Calculated properties

With r2SCAN meta-GGA, we obtain for CaMgPb2P4 in P2221 (2 + 2 superlattice) a me* of 0.16 m_e.
Calculations on Li2Au2SeS in C2/m (2 + 2 superlattice) with r2SCAN meta-GGA yield a me* of 0.47 m_e.
Calculations on YAgTe2 in P-3m1 with GGA-PBEsol (remark: doubtful: the gap is so narrow that the bands may be inverted) yield a me* of 0.32 m_e.
With r2SCAN meta-GGA, we obtain for Mg2Zn2Cd2S4TeSe in Cm (m/n superlattice, m = 1, n = 1) a me* of 0.19 m_e.
Calculations on ScInNb2O8 in P21 (m/n superlattice, m = 2, n = 2) with mTASK (remark: doubtful) yield a me* of 1.92 m_e.
Calculations on SrMgO4 in C2 with r2SCAN meta-GGA yield a me* of 1.48 m_e.
With GGA-PBEsol, we obtain for SnPbMg2Se2Te2 in P3m1 (m/n superlattice, m = 1, n = 1) a me* of 0.32 m_e.
Calculations on ZrSnPt2S2Se6 in Pm (m/n superlattice, m = 2, n = 2) with rev-vdW-DF2 yield a me* of 0.58 m_e.